{"compound": "amorphous InGaZnO4 of low density (5.24 g/cm³)", "system": "O atom (neighbours Ga at 1.87 Å (which has 4 O), In at 2.06 Å (4 O), Zn at 2.14 Å (4 O); 2.46 Å from the defect) at an O vacancy (charge +2; the missing O was bonded to 2 Ga and 1 Zn; nearest metals Zn at 1.7 Å, Ga at 2.6 Å, Ga at 2.8 Å, Ga at 3.6 Å and Ga at 3.7 Å), 1 eV broadening, energy scale calibrated to ZnO's measured peak", "method": "r2SCAN with a full core hole", "remark": "not checked against measurements; a learned potential made the glass; includes a lasting rearrangement of the glass", "O K-edge absorption intensity at the top of peak 1 of 3 (as a cross section) [Mb]": 0.38, "O K-edge XAS peak cross-section (peak 2 of 3) [Mb]": 1.23, "O K-edge NEXAFS cross section at the 3rd of 3 maxima [Mb]": 0.43}